r2SCAN predicts that Ta<sub>3</sub>Hf<sub>2</sub>C<sub>4</sub>N (space group I4/mmm, #139) has a bulk modulus of 304 GPa. r2SCAN predicts that L21 TiCo<sub>2</sub>Si has a bulk modulus of 218 GPa. r2SCAN predicts that triclinic TlSbS<sub>2</sub> has a bulk modulus of 18 GPa. r2SCAN predicts that Pb<sub>2</sub>Ti<sub>2</sub>C (space group P6<sub>3</sub>/mmc, #194) has a bulk modulus of 70 GPa. r2SCAN predicts that alpha-WC (spin-restricted) has a bulk modulus of 405 GPa. Measurements on WC (hexagonal, P-6m2) find a bulk modulus of 439 GPa. r2SCAN+rVV10 gives Zn<sub>4</sub>RbAs<sub>3</sub> (space group R-3m, #166) a bulk modulus of 51 GPa. r2SCAN gives SnRu<sub>6</sub>GdC<sub>2</sub> (space group Fm-3m, #225) a bulk modulus of 247 GPa. PBE gives PdMgTb (space group P-62m, #189) a bulk modulus of 71 GPa.